At the hybrid DFT (HSE06) level, CdPbAsSb (No. 8) shows a volume of 33.0 Å³ per atom.

According to DFT (PBEsol), Ca2Ni2Ga3 (C2/m) has a volume of 17.9 Å³ per atom.

At the DFT (PBEsol) level, Mg5LaAg4 (No. 123) shows a volume of 19.9 Å³ per atom.

At the PET-OMat-S (machine-learned potential) level, V4Au2CN (No. 164) shows a volume of 12.5 Å³ per atom.

According to DFT (PBEsol), HgInPSe (No. 160) has a volume of 26.9 Å³ per atom.

According to PET-OMat-S (machine-learned potential), VPd (No. 129) has a volume of 14.4 Å³ per atom.

According to DFT (PBEsol), KCuSiC (P4mm) has a volume of 27.4 Å³ per atom.

At the DFT (r2SCAN) level, KLuO2 (No. 166) shows a volume of 15.2 Å³ per atom.

According to DFT (PBEsol), RbICl (No. 63) has a volume of 42.5 Å³ per atom.

According to PET-MAD-S 1.6 (machine-learned potential), Cu2HfS3 (No. 11) has a volume of 19.1 Å³ per atom.

At the DFT (PBEsol) level, RuCoSi2 (No. 4) shows a volume of 11.9 Å³ per atom.

At the MACE-MPA-0 (machine-learned potential) level, MgCuO2 (No. 123) shows a volume of 9.6 Å³ per atom.

According to MS-B86bl, Hf6ZrTiN2 (No. 225) has a volume of 17.8 Å³ per atom.

According to hybrid DFT (HSE06), KTlCdSnTe4 (No. 23) has a volume of 34.5 Å³ per atom.

According to DFT (PBEsol), BaCaCuN (No. 63) has a volume of 22.4 Å³ per atom.

According to vdW-DF3-opt2, BaLaSb (No. 139) has a volume of 37.2 Å³ per atom.